Compound; Symmetry; Functional; Result
monoclinic NiCaP2O7; No. 14; r2SCAN+U; "largest spin moment within a sphere 1.75 μB; mean spin splitting in the top 1 eV of filled states 0.014 eV; mean spin splitting in the bottom 1 eV of empty states 0.002 eV"
Ca2PdP3; P21/c; r²SCAN; "mean Bader charge (Ca) 1.45 e; mean Bader charge (Pd) -0.61 e; mean Bader charge (P) -0.76 e"
hexagonal TiSm3Sb5; No. 193; r2SCAN+rVV10; resistivity times mean free path along worst axis 51.7 ×10⁻¹⁶ Ω m²
monoclinic W3NbTa6; No. 11; r²SCAN; "plasma frequency 5.52 eV; rms Fermi velocity 4.61 ×10⁵ m/s; resistivity times mean free path 8.12 ×10⁻¹⁶ Ω m²; lowest plasma frequency 5.16 eV; highest plasma frequency 5.70 eV; resistivity times mean free path along best axis 7.49 ×10⁻¹⁶ Ω m²"
Rh2Se3; P-31c; r²SCAN; formation energy -0.47 eV/atom
orthorhombic InPd2Sc6; No. 71; r²SCAN; "electrons per atom (filled shells, In 5p) 3.0; band centre from the Fermi level (filled shells, In 5p) -2.04 eV"
Pr4Mg7Ge6; C2/m; r²SCAN; formation energy -0.64 eV/atom
cubic Al3Er; No. 221; r²SCAN; nearest neighbours (Er–Al) 2.97 Å
monoclinic Ag3InAs2O8; No. 12; r2SCAN shifted to the HSE06 gap; "refractive index at 589 nm (along b) 1.99; refractive index at 589 nm (at 25° from a) 2.02; refractive index at 589 nm (at 23° from c) 2.05"
orthorhombic ThLi5P3; No. 63; r²SCAN; "electrons per atom (filled shells, Th 6d) 2.5; electrons per atom (filled shells, Th 5f) 0.6; band centre from the valence band top (filled shells, Th 5f) -1.43 eV; electrons per atom (filled shells, P 3p) 4.4; band centre from the valence band top (filled shells, P 3p) -1.95 eV"
rhombohedral OsPa3Cs2O12; No. 166; HSE; calculated least direct gap 1.22 eV
Sr2CuTiS5; Cmc21; r²SCAN; resistivity times mean free path along worst axis 284 ×10⁻¹⁶ Ω m²
rhombohedral Lu2CaK7B15O30; No. 155; r²SCAN; "energy above hull 0.0 meV/atom; cohesive energy 6.28 eV/atom; density 2.91 g/cm³"
monoclinic Ba6SbAs2P; No. 14; r2SCAN+rVV10; "mean Bader basin volume (Ba) 34.0 Å³; mean Bader basin volume (Sb) 63.0 Å³; mean Bader basin volume (As) 55.0 Å³; mean Bader basin volume (P) 46.0 Å³"
Y8Cu2S; C2/m; r²SCAN; "quadrupole coupling size (S) 1.64 MHz; highest NQR line (S) 0.820 MHz"
tetragonal Rh9Ni2Co; No. 123; r²SCAN; "site moments (Co) 2.28 μB; site moments (Ni) 1.03 μB"